DFT results

monoclinic BaAu(SeO$_3$)$_2$ in C2/c by r²SCAN → K$_0$ 38 GPa
monoclinic Ag$_2$MgZr$_2$F$_{14}$ in C2/m by r²SCAN → K$_0$ 77 GPa